Simulation summary

| crystal | space group | system | theory | remark | result |
|---|---|---|---|---|---|
| SrZnSi | P-6m2 | - | PET-OMat-S (machine-learned potential) | - | volume 24.3 Å³ per atom |
| Mn2Fe5Co | P3m1 | - | LDA (VWN) | - | density of states within about 0.4 eV of the Fermi level 1.295 states/eV per atom |
| Na5LiBi2O8 | Cmmm | - | DFT (r2SCAN) | - | energy of formation -1.53 eV per atom |
| Rh₄NiZn | No. 12 | (010) slab, 3.9 Å thick layer | BLYP+SOC | - | largest spin moment on one atom 0.464 μB; largest orbital moment on one atom, in size 0.044 μB |
| Y₂PTe | No. 166 | neutral P vacancy, 28-atom supercell | hybrid DFT (HSE06) | - | density of states within about 0.4 eV of the Fermi level 0.327 states/eV per atom |
| Sr₂MnO₃Cl | No. 129 | (100) slab, 7.7 Å thick layer | DFT (PBEsol) | - | surface energy 0.78 J/m² |
| Nb₂CN | No. 156 | W dopant on a Nb site (site 3 of 4), 25% W-doped | HISS | - | density of states within about 0.4 eV of the Fermi level 0.285 states/eV per atom |
| LaScP | I4/mmm | - | HISS+SOC | - | density of states within about 0.2 eV of the Fermi level 0.869 states/eV per atom |
| GaB₃N₄ | No. 215 | - | PBEsol+D3 | - | hole mass (harmonic mean over directions) 0.701 m_e; shear modulus (Hill average) 228.4 GPa; Young's modulus (Hill average) 555.0 GPa; highest zone-centre vibration of the computed cell 1052 cm⁻¹; energy of mixing from GaN and BN in the F-43m structure 371.7 meV/atom; Poisson's ratio (Hill average) 0.215 |
| Ni3Sn-type Ti₃In | - | Y dopant on an In site, sublattice concentration 1/6 | hybrid DFT (HSE06) | - | density of states within about 0.4 eV of the Fermi level 0.663 states/eV per atom |
| MnRhCl₆ | No. 5 | ultrathin sheet, 2-layer slab | hybrid DFT (HSE06) | - | electron affinity 6.39 eV |
| Sc₆PtSe₂ | No. 189 | - | MACE-MPA-0 (machine-learned potential) | - | bulk modulus 81 GPa |
| KAgSe | P4/nmm | (100) surface, 8.9 Å film | hybrid DFT (HSE06) | - | ionization potential 3.99 eV |
| ScPd₂In₂ | No. 164 | - | PET-OMAD-S (machine-learned potential) | - | shear modulus (Hill average) 42.14 GPa; Young's modulus (Hill average) 111.2 GPa; elastic constant C11 151.3 GPa; elastic constant C12 76.75 GPa; elastic constant C13 64.58 GPa; elastic constant C33 221.8 GPa |
| Rh₃Sn | No. 221 | - | DFT (r2SCAN) | - | lattice constant a 3.924 Å |
| Sn | - | film, in (110) orientation,, ~8 Å thick, outermost Sn replaced by Bi | hybrid DFT (HSE06) | - | work function 4.03 eV |
| TiV₂MoN₄ | No. 156 | - | TASK | - | density of states within about 0.4 eV of the Fermi level 0.391 states/eV per atom |
| CoPtPdNi | No. 119 | (100) slab, 7.5 Å thick layer | hybrid DFT (HSE06) | - | net moment 1.00 μB per atom |
| BiTe₂Br₄ | No. 2 | ultrathin sheet, 2-layer slab | HISS+SOC | - | ionization potential 7.35 eV |
| NiAgCu₂Al₆ | No. 8 | (010) slab, 6.2 Å thick layer | hybrid DFT (HSE06) | doubtful | density of states within about 0.2 eV of the Fermi level 0.261 states/eV per atom |
| CsRbK₂PdPtTe₄ | No. 1 | - | TPSS | doubtful | mean electron mass 0.52 electron masses |
| SrCu₃Si₂ | No. 194 | (10-10) slab, 7.0 Å thick layer | DFT (r2SCAN) | - | density of states within about 0.2 eV of the Fermi level 0.421 states/eV per atom |
| TlBC4N4 | C2/c | P substituting for C, 1 in 16 | DD-RSH-CAM | - | theoretical widest gap near the Fermi level 4.469 eV; theoretical gap between filled and empty levels 4.469 eV; net spin moment of the cell 1 μB; largest spin moment on one atom 0.518 μB |
| Hf₂Ti₂Al₃ | No. 65 | neutral Al-on-Hf antisite defect, 28-atom supercell | DFT (PBEsol) | - | density of states within about 0.4 eV of the Fermi level 0.641 states/eV per atom |